DFT results

1. BaSrAg2Se2F2 (P4mm): r²SCAN calculated Eg (direct) 1.62 eV
2. PbGe(PO4)2 (C2/c), holes: HSE06+SOC thermoelectric power (TEP) at 600 K with doping of 1e+18 per cubic centimetre 744 uV/K, thermoelectric power (TEP) at 600 K with doping of 1e+19 per cubic centimetre 546 uV/K, thermoelectric power (TEP) at 600 K with doping of 1e+20 per cubic centimetre 349 uV/K, thermoelectric power (TEP) at 600 K with doping of 1e+21 per cubic centimetre 160 uV/K